{"formula": "MgZn₃S₂Te₂", "sg": "R3m, rhombohedral", "xc": "PET-OMAD-S+D3(BJ) (machine-learned potential)", "cell volume per atom [Å³/atom]": 24}